Calculated properties

formula, space group, functional, result
WO2F, No. 123, r2SCAN+rVV10, crystal density 6.81 g cm⁻³; E_compound − E_competing phases 114 meV per atom; cohesion energy 6.09 eV per atom; electronic density of states at the Fermi level N(E_F) 0.33 per eV per atom
CaY2O3Te, P42/mnm, r²SCAN, conduction-band density of states effective mass 6.24 m_0; electron effective mass in the lightest direction 1.84 m_0; m*_e along the heaviest axis 2.40 m_0; splitting between the lowest and next conduction bands at the conduction band minimum 0.04 eV; hole DOS mass 4.09 m_0; effective hole mass m_h* along the direction of smallest mass 0.16 m_0